Simulation summary

Q: What does DFT (r2SCAN) give for the (010) facet of Pr2TiN3 (C2/c)?
A: The work function is 2.33 eV.

Task: estimate the DFT (r2SCAN) result for the (01-15) facet of Zr2Be2C3 (R-3m).
Answer: work function 3.83 eV

Q: What does DFT (r2SCAN) give for the (011) facet of MnFe4Ga (P-1)?
A: The work function is 4.17 eV.

Task: estimate the DFT (r2SCAN) result for the (116) facet of Sr3Al10Si2 (I4/mmm).
Answer: work function 3.83 eV